Task: estimate the HSE06@PBE result for a two-dimensional structure of bismuth telluride (Bi$_2$Te$_3$) (space group R-3m, No. 166) (2-layer).
Answer: EA 4.24 eV
In the lab, Bi2Te3 (R-3m) shows an electron affinity of 5.2 eV.

Q: What does WC give for chalcopyrite copper gallium sulfide (remark: doubtful: it includes the strain energy of another functional's geometry)?
A: The formation energy from the elements is -0.61 eV/atom.

Task: estimate the HSEsol result for the (001) surface of IrCoSi2 (space group P21) (18.5 Å film).
Answer: electron work function 4.61 eV

Task: estimate the LDA result for Al4As3P (space group P-43m).
Answer: longitudinal sound velocity v$_l$ (polycrystalline) 6.271 km s⁻¹, transverse elastic wave velocity in the polycrystal 3.532 km s⁻¹ and Debye temperature from elastic constants 418.0 K